Calculated properties

Crystal & Space group & Case & Theory & Remark & Result \\
\hline
Mg3Al14O24 & Cm & Mg antisite on the Al site (Mg(Al)), 4b (0.0 0.25 0.38), allowed μi giving the lowest defect E_form & r²SCAN with HSE06 band edges & further charges may be stable & formation energy (charge 0, Fermi level at VBM) 1.09 eV; formation energy (charge -1, Fermi level at VBM) 2.84 eV \\
InAl3N4 & Cm & N antisite on the Al site (N(Al)), 2a site (0.5, 0, 0.5), in equilibrium with the host's decomposition products & r²SCAN with HSE06 band edges & further charges may be stable & formation energy (charge +2, Fermi level at VBM) 3.91 eV; formation energy (charge +1, Fermi level at VBM) 4.64 eV; formation energy (charge 0, Fermi level at VBM) 6.38 eV; formation energy (charge -1, Fermi level at VBM) 8.52 eV; formation energy (charge -2, Fermi level at VBM) 12.23 eV \\
YVO4 & I41/amd & Cl on O's site, in the growth that favours it most & r²SCAN with HSE06 band edges & further charges may be stable & formation energy (charge +1, Fermi level at VBM) -1.18 eV; formation energy (charge 0, Fermi level at VBM) 2.06 eV \\
AuGaS2 & Cc & N replacing S (N(S)), 4a site at x = 0.26, y = 0.17, z = 0.77, growth conditions giving the lowest defect formation energy & r²SCAN with HSE06 band edges & further charges may be stable & formation energy (charge 0, Fermi level at VBM) 3.18 eV; formation energy (charge -1, Fermi level at VBM) 3.60 eV \\